Calculated properties

aqueous [Sc(C4H3O6)(H2O)4], distorted capped trigonal prismatic, singlet, ligand bound by 1 alcohol O and 2 carboxyl O, protonated at alcohol O; ligand, in any protonation state: L-tartrate by B3LYP-D4/C-PCM with no outer waters -> Sc–O bond length to the ligand's alcohol group 2.000 Å, Sc–O(carboxy) bond length, shortest 2.122 Å, maximum bond length d(Sc–O) to the ligand's carboxyl oxygen 2.164 Å, shortest scandium–water bond length 2.232 Å, length of the longest scandium–water bond 2.294 Å